Task: estimate the r2SCAN+U result for Cu3ZnNi4O12 (Im-3, no. 204).
Answer: lightness (L*) 61, CIE 1976 a* coordinate 7, b* value -5 and CIELAB chroma 9